DFT results

1. ScTaInC (#187): DFT-PBEsol volume 16.3 Å³ per atom
2. FeAs (P63/mmc), on the lattice of FeSb: DFT-r2SCAN density of states within about 0.2 eV of the Fermi level 1.218 states/eV per atom, mean Fermi velocity 2.292 10⁵ m/s, spin polarisation near the Fermi level -65.59 %, largest spin moment on one atom 3.111 μB; vs lab value: unstrained FeAs (MnP type): ordered moment = 0.5 μB (for Fe, helical magnetic structure)